Computed values

- MgFe3Cr8O16 (space group P-4m2), at 300 K: r²SCAN+U lattice thermal conductivity along the a axis within a single 100 nm grain 8.0 W/(m K), κ_L along b in a single 100 nm grain 8.0 W/(m K), c-axis κ_ph within one 100 nm crystallite 7.5 W/(m K)